## InGaZnO$_{4}$ (amorphous, low density, 5.53 g/cm³), O atom (of a hydroxyl; neighbours Zn at 1.87 Å (which has 4 O), Zn at 1.93 Å (4 O); H at 0.989 Å; 0.99 Å from the defect) at interstitial H (charge +1; as a hydroxyl; nearest metals Zn at 2.4 Å, Zn at 2.5 Å, Zn at 2.7 Å, In at 3.1 Å and Ga at 3.4 Å), broadened by 1 eV, energy scale aligned to the experimental peak of ZnO
LAK with a full core hole on r2SCAN geometries results
remark: not checked against measurements; a learned potential made the glass; includes a lasting rearrangement of the glass
O K-edge absorption cross section at the 1st of 2 peaks: 0.69 Mb
O K-edge absorption cross section at the 2nd of 2 peaks: 1.38 Mb